Calculated properties

gas-phase ligand exchange Ru(dmpd)2 + AlCl3 → Ru(dmpd)Cl + Al(dmpd)Cl2, dmpd: 2,4-dimethylpentadienyl; ωB97M-V//ωB97X-D3(BJ); Eckart tunnelling factor κ at 100 °C for the highest TS: 1; Eckart tunnelling factor κ at 200 °C for the highest TS: 1; Eckart tunnelling factor κ at 300 °C for the highest TS: 1; Eckart tunnelling factor κ at 400 °C for the highest TS: 1